First-principles data

crystal & symmetry & theory & remark & magnetic moment per atom [μB/atom] \\
\hline
Hg$_2$TeAt$_2$ & P3, No. 143 & r2SCAN+rVV10 & - & 0.00 \\
BaSrNiWO$_6$ & F$\bar{4}$3m, No. 216 & r2SCAN+U & - & 0.00 \\
Ag$_3$SbTe$_3$ & Cc, No. 9 & r2SCAN+rVV10 & - & 0.00 \\
ZrBeSi & I41md & r2SCAN & - & 0.00 \\
Sc$_2$VWC$_4$ & P$\bar{6}$m2, No. 187 & r2SCAN & - & 0.03 \\
KAuC$_2$ & P4/mmm, No. 123 & r2SCAN & - & 0.00 \\
CrAsS4 & C2/m & PBE & - & 0.00 \\
NaOsO3 & P21/m & PBEsol & the magnetic order is undecided & 0.00 \\
AuBrF & Ibam & r2SCAN+rVV10 & - & 0.00 \\
Rb2Al2Se3S & C2 & HSEsol & - & 0.00 \\
SrCaY2O5 & No. 63 & PBE & - & 0.00 \\
Rb$_3$As (rubidium arsenide) & Fm$\bar{3}$m, No. 225 & r2SCAN+rVV10 & - & 0.00 \\
TlAgHgTe2 & Cmc21 & r2SCAN+rVV10 & - & 0.00 \\
Nb7S12 & Pm & PBE & - & 0.00 \\
BaZrTeO$_6$ & P$\bar{6}$c2, No. 188 & r2SCAN & - & 0.00 \\
Mn5Ir3N & P4/mmm & r2SCAN & - & 0.00 \\
CsAg$_2$F$_5$ & P$\bar{1}$, No. 2 & r2SCAN & - & 0.00 \\
KYPb & F$\bar{4}$3m, No. 216 & HSE06 & - & 0.00 \\
Pb$_2$TiVO$_6$ & I4mm, No. 107 & r2SCAN+U & - & 0.00 \\
Na3SeS2 & P-62m & HSE06 & - & 0.00 \\
Ca2LuTaO6 & P21/c & r2SCAN+rVV10 & - & 0.00 \\
ThOI & P4/nmm, No. 129 & r2SCAN+rVV10 & - & 0.29 \\
SrAl$_2$H$_2$ & P$\bar{3}$m1, No. 164 & r2SCAN & - & 0.00 \\
Cs2AgAuCl6 & I4/mmm & HSEsol & - & 0.00 \\
Mg3B4 & P6/mmm & r2SCAN & - & 0.00 \\
LiEuAs & P6$_3$/mmc, No. 194 & PBE & - & 2.33 \\
La$_3$TaO$_4$N$_2$ & Pc, No. 7 & r2SCAN & - & 0.00 \\
LaRhAs & P6$_3$/mmc, No. 194 & PBE & - & 0.00 \\
Lu2Mn2Se5 & C2/m & r2SCAN+rVV10 & - & 0.00 \\
RbCrF$_4$ & C2/c, No. 15 & r2SCAN+U & - & 0.00 \\
Tm$_2$PtZn$_3$ & R$\bar{3}$m, No. 166 & r2SCAN & 4f moments left out & 0.00 \\
Cr$_5$O$_{12}$ & Pbcn, No. 60 & r2SCAN+U & - & 0.00 \\